Computed values

* Ca$_{6}$N$_{2}$SbAs in Fm-3m, cubic: DFT-PBE computed maximum bandgap in the neighbourhood of the Fermi energy 0.574 eV, computed gap between the highest occupied and lowest unoccupied levels 0.574 eV
* Mo$_{4}$S$_{7}$Se in Pm, monoclinic: PBE+D3(BJ) computed maximum bandgap in the neighbourhood of the Fermi energy 0.725 eV, computed gap between the highest occupied and lowest unoccupied levels 0.725 eV
* SnGe$_{3}$Si$_{2}$N$_{8}$ in Pm, monoclinic: PBEsol+D3 computed maximum bandgap in the neighbourhood of the Fermi energy 2.054 eV, computed gap between the highest occupied and lowest unoccupied levels 2.054 eV
* Y$_{2}$Sc$_{2}$InN$_{5}$ in R3m, rhombohedral, neutral antisite Sc on the Y sublattice (ScY) (site 1 of 2), supercell size: 30 atoms: SCAN computed maximum bandgap in the neighbourhood of the Fermi energy 0.992 eV, computed gap between the highest occupied and lowest unoccupied levels 0.992 eV